First-principles data

[GGA-PBE] Ga1 Hf5 Sb2 (space group I4/mcm): E_f = -0.52 eV/atom
[r2SCAN+rVV10] Ag2 Fe1 K1 O8 V2 (space group P-3m1): E_f = -1.91 eV/atom
[GGA-PBE] cesium hexachlorobismuthate(III) (space group P21/c): E_f = -1.70 eV/atom
[r²SCAN] uranium oxide telluride (space group P4/nmm): E_f = -2.41 eV/atom
[r2SCAN+rVV10] molybdenum(III) iodide (space group R-3): E_f = -0.37 eV/atom [measured: MoI3 (phase not stated): formation enthalpy -113 kJ/mol, or -0.293 eV/atom]
[r²SCAN] SmMgZn2 (space group Fm-3m): E_f = -0.38 eV/atom
[r²SCAN] Tl2Mn3Se6 (space group C2/m): E_f = -0.67 eV/atom
[rev-vdW-DF2] Ag1 H2 Ti2 (space group I4/mmm): E_f = -0.26 eV/atom
[r²SCAN] Cs2CuO3 (space group C2/m): E_f = -0.89 eV/atom
[r²SCAN] Ca2 Li1 Pt2 (space group Immm): E_f = -0.89 eV/atom
[GGA-PBE] Cs3 Li1 Pb4 (space group Cmcm): E_f = -0.25 eV/atom
[HSEsol] chalcopyrite CuBS2: E_f = -0.51 eV/atom
[r²SCAN] Gd1 Rh1 Zn2 (space group I4/mmm): E_f = -0.43 eV/atom
[GGA-PBE] Li3Tl (space group Fm-3m): E_f = -0.23 eV/atom
[r²SCAN] Cs6 Fe4 O9 (space group C2): E_f = -1.69 eV/atom
[r2SCAN+rVV10] CdI2-type manganous iodide: E_f = -0.81 eV/atom [measured: formation enthalpy -59.3 kcal/mol (298 K)]
[r²SCAN] Ge2 Ru2 Sr1 (space group P4/nmm): E_f = -0.40 eV/atom
[r²SCAN] Cu1 Nb3 Re2 Ti2 (space group R-3m): E_f = -0.20 eV/atom
[GGA-PBE] B7 C2 N7 (space group Fmm2): E_f = -0.97 eV/atom
[r²SCAN] Mn2 O9 V2 (space group C2/m): E_f = -2.13 eV/atom
[r2SCAN+rVV10] Br2 Cl3 Cs1 Mn1 (space group Imma): E_f = -1.39 eV/atom
[GGA-PBE] Ge5 Mn6 Pd6 (space group P-62m): E_f = -0.24 eV/atom
[r2SCANh] F2 Ra2 Te1 (space group P-3m1): E_f = -3.23 eV/atom
[r²SCAN] C1 Fe1 W1 (space group Pnma), no spin: E_f = 0.33 eV/atom